[r2SCAN meta-GGA] AgH3C5O3S [P-1, #2]: hole-polaron mass m_pol = 9.7 m_e
[r2SCAN meta-GGA] Mn4AuGeC2 [P-6m2, #187], Mössbauer signal from 197Au nuclei: Mössbauer quadrupole splitting of gold = -1.65 mm/s, gold electric field gradient (Vzz) = -15.6 ×10²¹ V/m², η of the EFG at Au = 0.00
[r2SCAN + spin-orbit coupling] barium ruthenium oxide BaRu2O6 [Pbam, #55]: orbital magnetic moment of ruthenium with spins along the b axis = -0.022 μ_B, m_orb(Ru) for M ∥ c = -0.014 μ_B
[r2SCAN0] PtHg [P4/mmm]: formation energy = -0.14 eV/atom
[r2SCAN + spin-orbit coupling] Rb2TcI2Cl4 [I4/mmm, #139]: μ_orb of Tc (spins ∥ a) = 0.046 μ_B
[r2SCAN+rVV10 with HSE06 band edges] rhombohedral GeTe(11-20)/orthorhombic MgTe2O5(001) (remark: this method missed its lab check): band offset VBM(GeTe) − VBM(MgTe2O5) = 0.65 eV
[r2SCAN meta-GGA] Mo3Sc–SiO2 interface (remark: a learned potential made the glass): rigid work of separation = 2.309 J/m2
[r2SCAN meta-GGA] Y2ScAu [Imm2]: gold electric field gradient (Vzz) = -15.4 ×10²¹ V/m², η of the EFG at Au = 0.31
[r2SCAN+rVV10] Pnma Pt2Ge3(100) on Pmc21 ScAlN2(100) [wurtzite (11-20)] (remark: this method failed a lab check: work of separation): separation work = 1.67 J/m2
[r2SCAN meta-GGA] indium gallium oxide In3GaO6 [Ia-3, #206], at T = 300 K: upper cut-off frequency enclosing 50% of the integrated spectral thermal conductivity κ(ω) = 56 cm^-1, upper cut-off frequency enclosing 90% of the integrated spectral thermal conductivity κ(ω) = 122 cm^-1
[r2SCAN+rVV10] C20H22AuF6N2O6Sb [P-1]: unsigned quadrupole coupling constant (QCC) of Au = 823 MHz, highest zero-field quadrupole resonance frequency of the Au nuclei = 414 MHz
[r2SCAN+rVV10] AgAu2AlTe4 [I-42m], 197Au Mössbauer spectrum: Mössbauer quadrupole splitting of gold = -0.22 mm/s, gold electric field gradient (Vzz) = -2.12 ×10²¹ V/m², η of the EFG at Au = 0.00
[r2SCAN with HSE06 band edges] Ba4Ti3O10 [Fmm2], F on O's site, site 8c at 0 0.2 0.52 (remark: further charges may be stable): (0/+) thermodynamic transition level below the conduction band edge = 0.38 eV
[r2SCAN + spin-orbit coupling] Mn-Rh-Al compound MnRh3Al2 [P-3m1, #164]: m_orb(Mn) for M ∥ c = 0.017 μ_B, μ_orb of Mn (spins ∥ a) = 0.018 μ_B
[r2SCAN meta-GGA] monoclinic hafnium oxide [P2_1/c, #14], O interstitial adjacent to substitutional Nb on the Hf site (remark: Nb_Hf–O_i(+1) is lower with its parts further apart): (+/2+) thermodynamic transition level above the valence band edge = 0.23 eV, (-/+) thermodynamic transition level above the valence band edge = 1.26 eV
[HSE06 + spin-orbit coupling] Al0.125Ga0.875As0.5Sb0.5/In0.625Al0.0625Ga0.3125As heterojunction, coherently strained to (001)-oriented InP: band offset CBM(In0.625Al0.0625Ga0.3125As) − CBM(Al0.125Ga0.875As0.5Sb0.5) = -0.522 eV, theoretical bandgap of Al0.125Ga0.875As0.5Sb0.5 = 0.843 eV